Task: estimate the PBEsol on HSE06 geometries result for C_O in monoclinic ZrO₂ in P2₁/c (charge +2, spin 1, on the O site with 3 Zr at a mean 2.09 Å, about C1 symmetry, nucleus: Zr with 6 O at 2.09 to 2.26 Å and 1 C at 2.37 Å, 2.37 Å from the atom with the most spin) (remark: this charge is never the stable one; the ground state is unsure; the isotropic part lacks core polarization).
Answer: axial ⁹¹Zr hyperfine coupling b (A∥ = a + 2b) -6.42 MHz